{"compound": "Hf2TiSe4Te2", "space_group": "C2/m", "system": "Y substituting for Hf, 1 in 6", "method": "rev-vdW-DF2", "remark": "doubtful: it includes the strain energy of another functional's geometry", "substitution energy E_sub [eV]": -0.4}
{"compound": "Al5FeSc", "space_group": "P4/mmm, #123", "system": "molybdenum at the iron position, substituted fraction x = 1/4", "method": "r2SCAN meta-GGA", "substitution energy E_sub [eV]": 1.2}
{"compound": "Ga2TeS", "system": "Si substituting for Ga (next to 1 Ga, 1 S and 2 Te) in a sheet, 1 in 16", "method": "PET-MAD-S 1.6+D3(BJ) (machine-learned potential)", "substitution energy E_sub [eV]": 1.3}
{"compound": "Hg2CdMgSe4", "space_group": "I-42m, #121", "system": "silver at the cadmium position, substituted fraction x = 1/4", "method": "r2SCAN+D4", "remark": "doubtful: it includes the strain energy of another functional's geometry", "substitution energy E_sub [eV]": 2.0}
{"compound": "AlIn6P6As", "space_group": "R3m, #160", "system": "gallium at the indium position (site 1 of 6), substituted fraction x = 1/18", "method": "HSE06 hybrid DFT", "substitution energy E_sub [eV]": -0.3}
{"compound": "Al3Ga3Nb2", "space_group": "P-4m2, #115", "system": "zirconium at the niobium position, substituted fraction x = 1/8", "method": "PET-MAD-S 1.6 (machine-learned potential)", "substitution energy E_sub [eV]": -0.3}
{"compound": "wurtzite gallium nitride", "space_group": "P6_3mc, #186", "system": "arsenic at the gallium position, substituted fraction x = 1/18", "method": "SevenNet-l3i5 (machine-learned potential)", "substitution energy E_sub [eV]": 3.2}
{"compound": "Co4Zr3Hf3Si6", "space_group": "Amm2, #38", "system": "gold at the cobalt position (site 2 of 2), substituted fraction x = 1/12", "method": "MACE-MPA-0 (machine-learned potential)", "substitution energy E_sub [eV]": 1.2}
{"compound": "Sc3GeS2", "space_group": "P-3m1, #164", "system": "cobalt at the germanium position, substituted fraction x = 1/4", "method": "MACE-MPA-0 (machine-learned potential)", "substitution energy E_sub [eV]": 1.9}
{"compound": "Ag2Cu", "space_group": "C2/m", "system": "Cd substituting for Ag (site 3 of 3), 1 in 24", "method": "HSE06 hybrid DFT", "substitution energy E_sub [eV]": -0.3}
{"compound": "silica", "space_group": "C2/m, #12", "system": "aluminum at the silicon position (site 2 of 3), substituted fraction x = 1/12", "method": "DFT (PBEsol)", "substitution energy E_sub [eV]": 2.7}
{"compound": "In2Pt3", "space_group": "P6_3/mmc, #194", "system": "tin at the indium position (site 1 of 3), substituted fraction x = 1/16", "method": "vdW-DF-C09", "remark": "doubtful: it includes the strain energy of another functional's geometry", "substitution energy E_sub [eV]": 0.1}
{"compound": "Ni6SiSb", "space_group": "P4/mmm, #123", "system": "bismuth at the antimony position, substituted fraction x = 1/4", "method": "r2SCAN+SOC", "remark": "doubtful: it includes the strain energy of another functional's geometry", "substitution energy E_sub [eV]": 1.6}
{"compound": "AlInZr2", "space_group": "I-4m2, #119", "system": "titanium at the zirconium position (site 1 of 2), substituted fraction x = 1/18", "method": "r2SCAN+D3(BJ)", "substitution energy E_sub [eV]": 0.3}
{"compound": "Fe6BGe2", "space_group": "P-62m, #189", "system": "lead at the germanium position, substituted fraction x = 1/6", "method": "r2SCAN+rVV10", "remark": "doubtful: it includes the strain energy of another functional's geometry", "substitution energy E_sub [eV]": 2.4}
{"compound": "potassium metatitanate", "space_group": "Cmcm, #63", "system": "hafnium at the titanium position, substituted fraction x = 1/6", "method": "r2SCAN+D3(BJ)-ATM", "remark": "doubtful: it includes the strain energy of another functional's geometry", "substitution energy E_sub [eV]": -0.2}
{"compound": "Li3Cs3As2", "space_group": "R-3m, #166", "system": "tellurium at the arsenic position, substituted fraction x = 1/8", "method": "WC", "remark": "doubtful: it includes the strain energy of another functional's geometry", "substitution energy E_sub [eV]": -0.6}
{"compound": "hexagonal GST-147", "space_group": "P-3m1, #164", "system": "sodium at the antimony position (site 2 of 2), substituted fraction x = 1/16", "method": "PET-OMat-S (machine-learned potential)", "remark": "doubtful: it includes the strain energy of another functional's geometry", "substitution energy E_sub [eV]": -0.6}
{"compound": "TaLiNa2S4", "space_group": "P-42m, #111", "system": "molybdenum at the tantalum position, substituted fraction x = 1/4", "method": "SOGGA", "substitution energy E_sub [eV]": 2.3}
{"compound": "tetragonal silver indium selenide", "system": "tantalum at the silver position, substituted fraction x = 1/8", "method": "SCAN+rVV10", "remark": "doubtful: it includes the strain energy of another functional's geometry", "substitution energy E_sub [eV]": 2.4}
{"compound": "calcium orthostannate", "space_group": "Imma, #74", "system": "vanadium at the tin position, substituted fraction x = 1/4", "method": "r2SCAN+rVV10", "substitution energy E_sub [eV]": -2.0}
{"compound": "ReMo2ZrS8", "space_group": "Pmm2, #25", "system": "iron at the molybdenum position (site 2 of 2), substituted fraction x = 1/4", "method": "HSE06+D3(BJ)", "substitution energy E_sub [eV]": 2.5}
{"compound": "Ru2Cl5Br", "space_group": "Amm2, #38", "system": "sulfur at the chlorine position (site 1 of 3), substituted fraction x = 1/20", "method": "r2SCAN+D3(BJ)", "substitution energy E_sub [eV]": 0.8}
{"compound": "CoNbSi", "space_group": "P4/nmm, #129", "system": "gallium at the silicon position, substituted fraction x = 1/8", "method": "MACE-MPA-0 (machine-learned potential)", "substitution energy E_sub [eV]": 1.3}